## Hf-Ru-Pt compound HfRu₄Pt (space group #216), in the HfCo₄Pt lattice
PBEsol results
D(E) averaged from about 0.2 eV below to about 0.2 eV above EF: 1.116 states/eV per atom